| Crystal | Space group | System | expt. | Method | Remark | Result |
|---|---|---|---|---|---|---|
| Sc2OSeTe | P1 | - | - | MACE-MPA-0 (machine-learned potential) | - | volume 20 Å³/atom |
| ZrVSi2 | Immm | - | - | PET-MAD-S 1.6 (machine-learned potential) | - | formation energy from the elements -0.3 eV atom⁻¹ |
| CoCuAl4O8 | F-43m | - | - | DFT (PBEsol) | - | magnetic moment per atom 0.3 μ_B/atom |
| Cd2MgSeTe2 | P3m1 | - | - | DFT (PBE) | - | bulk modulus B_0 38 GPa |
| HfSnS4 | P-3m1 | - | - | PET-OMat-S+D3(BJ) (machine-learned potential) | - | volume 22 Å³/atom |
| ZrSSe | - | nanosheet | - | revPBE | doubtful | ionization potential (IP) 6.5 eV |
| ruthenium dioxide | P42/mnm | +1.2% biaxial strain in the (001) plane | - | GFN1-xTB (tight binding) | - | strain energy E_s 3.205 meV per atom; average in-plane stress (tensile positive) 3.319 GPa |
| CoNi3GeSi3 | Pm | +1% biaxial strain in the (010) plane | - | GFN1-xTB (tight binding) | doubtful: it relaxed to a cell whose proportions differ from the given one's by over 8% | volume 13 Å³/atom |
| ZrPtS4 | C2/m | +0.75% biaxial strain in the (100) plane | - | HSE06@PBE | - | calculated minimum direct energy gap 1.566 eV |
| Be12Fe | I4/mmm | on the lattice of Be12Ti | - | DFT (PBE) | - | mean nearest-neighbour distance 2.177 Å; mean distance d_avg of the 20 nearest atoms from the Fe site 2.662 Å |
| Dy2FeC4 | Ibam | - | - | DFT (PBE) | - | formation energy from the elements -0.3 eV atom⁻¹ |
| NiAuIn2 | P2/m | -0.75% biaxial strain in the (100) plane | - | PET-OMat-S (machine-learned potential) | - | strain energy E_s 0.662 meV per atom; average in-plane stress (tensile positive) -0.712 GPa |
| zirconium carbide | F-43m | on the lattice of TiC | - | HSE06 hybrid DFT | - | calculated VBM–CBM gap 0.7 eV |
| MgZnSn4O10 | Amm2 | +1% biaxial strain in the (001) plane | - | DFT (PBEsol) | - | calculated VBM–CBM gap 1.3 eV |
| wurtzite InAs | P63mc | - | InAs (zincblende, F-43m): bulk modulus 57.9 GPa | r2SCAN meta-GGA | - | bulk modulus B_0 57 GPa |
| tetragonal tungsten disilicide | - | -2% uniaxial strain along [100] | WSi2 (hexagonal, P6222): band gap 0.4 eV (film, from temperature dependence of resistivity, resistivity versus temperature) | rev-vdW-DF2 | - | calculated VBM–CBM gap 0.0 eV |
| Hg2SeTe | R3m | - | - | PBE+D4 | without LO-TO splitting | highest-frequency Γ mode without LO–TO splitting 158 cm^-1 |
| TaCoSi2 | Pmmm | - | - | r2SCAN meta-GGA | - | volume 13 Å³/atom |
| KBiHf2O6 | I-42m | - | - | HSEsol | - | calculated VBM–CBM gap 3.5 eV |
| CaNS3 | R-3 | on the lattice of CaNSe3 | - | r2SCAN meta-GGA | doubtful: the gap is so narrow that the bands may be crossed or inverted | calculated VBM–CBM gap 0.0 eV |
| nickel phosphorus triselenide | C2/m | - | - | rev-vdW-DF2 | - | volume 21 Å³/atom |
| CuZnAlSb2 | Pmmm | - | - | r2SCAN meta-GGA | - | density of states at the Fermi energy 0.404 states/eV per atom |
| HfMoSe2Te2 | P2/m | - | - | rVV10 | - | volume 26 Å³/atom |
| 2H-silicon carbide | P63mc | -0.8% biaxial strain in the (10-10) plane | - | PET-OMAD-S (machine-learned potential) | - | strain energy E_s 2.312 meV per atom; average in-plane stress (tensile positive) -4.498 GPa |